DFT results

vdW-DF-cx gives CdAs2 (I4122) a theoretical lowest direct bandgap of 0.953 eV.